{"formula": "TaReS4", "sg": "P-6m2", "xc": "optB88-vdW", "cell volume per atom [A^3/atom]": 18.8}